Simulation summary

- hexagonal BaRu₃Si₂ (space group P6/mmm): r2SCAN net spin moment 0.00 μB/atom
- LiMgPd (space group Cmmm), (010) surface, another cut: r2SCAN γ_surf 1.07 J/m2
- solid solution of 25 mol% AlAs in GaAs, Be-doped at a level of 10^18.35 cm⁻³, grown under hydrogen (10^−1 bar, 400 °C, anion share 1) and thermally annealed at 400 °C: r2SCAN (remark: in holes, at the solubility limit) log10 doping limit (cm⁻³) 18.55
- hexagonal Zr₅Ir₃Si (space group P6₃/mcm): r2SCAN volume 18.7 Å^3/atom